{"compound": "low-density a-InGaZnO4 (ρ = 4.75 g/cm³)", "system": "O atom (bonded to 3 In and 1 Zn at 1.95 to 2.25 Å), defect-free, quenched sample 3", "method": "r2SCAN", "remark": "such values missed their lab check; a learned potential made the glass", "C_Q(¹⁷O) [MHz]": 2.76, "quadrupole asymmetry parameter η": 0.58}